DFT results

We ran DD-r2SCANH on V2O5 in Cmcm, #63 and found that its DD-r2SCANH minimum direct gap minus fundamental gap is 0.30 eV.